DFT results

At the r2SCAN level, the (100) surface of LaIrGe3 [I4mm] (11.2 Å film) shows a DOS near E_F (about ±0.2 eV) of 0.340 states/eV per atom.

At the PBE level, anti-CdI2-type Ti2O [P-3m1] shows a DOS near E_F (about ±0.2 eV) of 0.372 states/eV per atom.

At the optB88-vdW level, a sheet of HfNbS4 [P2/m] (2 layers) shows a DOS near E_F (about ±0.2 eV) of 0.419 states/eV per atom.

At the PBE level, the (11-20) surface of TaWC [P3m1] (4.6 Å film) shows a DOS near E_F (about ±0.2 eV) of 0.823 states/eV per atom.

According to SCAN, the (110) surface of W [Im-3m] (8.9 Å film) has a DOS near E_F (about ±0.2 eV) of 0.684 states/eV per atom.

At the LDA level, a two-dimensional structure of CuNi3I8 [C2/m] (1 layer) shows a DOS near E_F (about ±0.2 eV) of 0.600 states/eV per atom, a spin polarization around the Fermi energy of 26.63 % and a max. atomic spin moment m_s of 1.093 Bohr magnetons.

According to BLYP, PdPtSbBi [P3m1] has a DOS near E_F (about ±0.2 eV) of 0.524 states/eV per atom and an average Fermi velocity of 7.333 10⁵ m/s.

According to LDA, the (11-20) surface of TaNbN2 [P-6m2] (8.9 Å film) has a DOS near E_F (about ±0.2 eV) of 0.375 states/eV per atom.

According to LDA, NiCuAl2 [Imm2] has a DOS near E_F (about ±0.2 eV) of 0.369 states/eV per atom and an average Fermi velocity of 6.914 10⁵ m/s.

At the r2SCAN level, rock-salt TiC [Fm-3m] shows a DOS near E_F (about ±0.2 eV) of 0.129 states/eV per atom.

At the LDA level, the (100) surface of TiCoNiSi6 [I4mm] (3.6 Å film) (remark: doubtful) shows a DOS near E_F (about ±0.2 eV) of 0.319 states/eV per atom.

At the vdW-DF-cx level, a (0001) film of Ru (about 8 Å thick, with Fe for the outermost Ru) shows a DOS near E_F (about ±0.2 eV) of 1.337 states/eV per atom, a spin polarization around the Fermi energy of -36.20 % and a max. atomic spin moment m_s of 2.424 Bohr magnetons.